Within DFT (PBEsol), Rb2PdCl3I (Amm2, No. 38) is found to have a volume per atom of 33.7 Å3/atom. Within DFT (PBEsol), substitutional nitrogen on the oxygen site (NO) (next to 1 Bi) in KBa2BiO5 (Immm, No. 71) (site fraction 1/20) is found to have a total spin magnetic moment of the cell of 1 μB and a largest atomic spin magnetic moment of 0.680 μB. PdAgSn4 (P4/mmm, No. 123) was studied in HSE06 hybrid DFT (remark: doubtful: it includes the strain energy of another functional's geometry), where its ΔHf equals -0.16 eV/atom. RbCaF3 (rubidium calcium fluoride) (P4/mbm, No. 127) was studied in PBEsol+D3(BJ) (remark: doubtful: it includes the strain energy of another functional's geometry), where its ΔHf equals -3.51 eV/atom. α-lithium azide was studied in HSE06 hybrid DFT, where its calculated Eg (direct) equals 5.604 eV. Within r2SCAN+SOC, substitutional tantalum on the zirconium site (TaZr) in Zr2TiIn (P4/mmm, No. 123) (site fraction 1/16) is found to have a substitution energy of 0.63 eV. A neutral In vacancy (site 1 of 4) in In4P3Sb (P1) (32-atom cell) was studied in r2SCAN meta-GGA, where its average displacement of first-nearest-neighbor atoms away from the defect site equals -0.666 angstrom and its maximum host-atom displacement equals 2.373 angstrom. Within LDA+SOC, the (001) surface of VO (P4/nmm) (8.9 Å film) is found to have an electronic DOS in a window of about ±0.2 eV centered on the Fermi energy of 0.935 states/eV per atom, a largest atomic spin magnetic moment of 0.778 μB and a maximum absolute site-resolved orbital moment m_orb of 0.003 μB. BaSrSi (Pnma, No. 62) was studied in evGW@r2SCAN (remark: doubtful: the gap is so narrow that the bands may be crossed or inverted), where its calculated bandgap equals 0.14 eV. Zr4Ti4CuAg3 (Cm, No. 8) was studied in r2SCAN meta-GGA, where its calculated bandgap equals 0.00 eV. Substitutional mercury on the silver site (HgAg) in Fr3Ag3Sb2 (R-3m, No. 166) (site fraction 1/12) was studied in r2SCAN meta-GGA, where its cell length a equals 6.836 angstrom, its unit cell dimension c equals 23.48 angstrom, its doped-site bond distance d_avg, averaged over the 2 nearest neighbours equals 2.748 angstrom and its ΔV/V (per-atom volumes) equals 0.311 %. Within r2SCAN meta-GGA, substitutional gold on the mercury site (AuHg) in AgHg2BS4 (Pmn21, No. 31) (site fraction 1/8) is found to have a substitution energy of 0.92 eV. The (100) surface of Cs4RuO4 (I4/m) (17.0 Å film) was studied in HSE06 hybrid DFT (remark: not the ground state), where its γ_surf equals 0.29 J/m2. A neutral tin vacancy defect (VSn) (site 1 of 2) in Ag15InSn4 (P4/mmm, No. 123) (supercell size: 40 atoms, reference: pure elements) was studied in r2SCAN meta-GGA, where its formation enthalpy equals 0.48 eV. Within r2SCAN meta-GGA, Sc10FeRu (P-1) is found to have a volume per atom of 21.9 Å3/atom. SrPtO3(11-20) surface (R-3, No. 148) (11.1 Å slab) was studied in r2SCAN meta-GGA, where its ionization potential equals 4.72 eV. Within AM05, Ni substituting for Rh in Rh2Pd (I4/mmm) (1 in 18) (remark: doubtful: it includes the strain energy of another functional's geometry) is found to have a substitution energy of 0.22 eV. In4PAs3 (R-3m) was studied in MACE-MPA-0 (machine-learned potential), where its polycrystalline shear modulus in the Voigt-Reuss-Hill approximation equals 28.06 GPa, its Hill Young's modulus EH equals 73.75 GPa, its elastic stiffness constant C11 equals 102.1 GPa, its elastic stiffness constant C12 equals 45.62 GPa, its elastic stiffness constant C13 equals 51.58 GPa and its elastic stiffness constant C33 equals 92.88 GPa. Within r2SCAN+rVV10, VNiGe (Pnma, No. 62) is found to have an electronic DOS in a window of about ±0.4 eV centered on the Fermi energy of 0.745 states/eV per atom. A slab cut parallel to the (100) plane of Pd5Au7 (~13 Å slab cut parallel to {10-12} of the hexagonal parent structure, with Ni occupying the outermost Au sites) was studied in DFT (PBEsol), where its WF equals 5.17 eV. Zr2Ni4GaSb (P-3m1, No. 164) was studied in MACE-MPA-0 (machine-learned potential), where its compression modulus equals 156 GPa. Within vdW-DF, substitutional iron on the rhodium site (FeRh) in RhCu2 (P-3m1, No. 164) (site fraction 1/9) (remark: doubtful: it includes the strain energy of another functional's geometry) is found to have a substitution energy of -0.20 eV. Within HSE06 hybrid DFT, Mg2TiAu3 (P4/mmm, No. 123) is found to have an electronic DOS in a window of about ±0.2 eV centered on the Fermi energy of 0.356 states/eV per atom, a spin polarization ratio near the Fermi energy of 3.77 % and a largest atomic spin magnetic moment of 1.016 μB. ScTi2Ga4(101) surface (I4/mmm, No. 139) (16.6 Å slab) was studied in r2SCAN meta-GGA, where its average nearest-neighbor distance equals 2.654 angstrom, its height difference between the highest and lowest nuclei in the film equals 14.90 angstrom and its minimum atomic pair distance r_min equals 2.595 angstrom.